Crystal & System & Functional & Remark & Result \\
\hline
α-cristobalite SiO$_2$(101) with 4.9 F atoms per nm² & ligand transfer F* + SiCl3(CH3) → Cl* + SiFCl2(CH3), which hands Cl to a top Si atom (originally bonded to 3 O and 1 F), simulation cell with a 1.63 nm² cross-section parallel to the surface & r²SCAN+rVV10 & - & bond length of the newly formed Cl–Si bond in the product state 2.01 angstrom \\
otherwise adsorbate-free Si(001)-(2×1) & reaction SiH2Cl* → SiH2* + Cl* (decomposition of an adsorbed fragment; the group's Cl moves to a surface Si atom that is two bonds from its site, and its Si atom bonds to a surface Si atom that is bonded to its site) at neighbouring atoms of two dimers in one row (Si-SiH2Cl and Si-Cl), cell cross-section 2.36 nm² parallel to the surface & r²SCAN+rVV10 & its electronic state is in doubt & d(Cl-Si) of the new bond, product 2.08 angstrom; interatomic distance of the newly created Si-Si bond in the reaction product 2.32 angstrom \\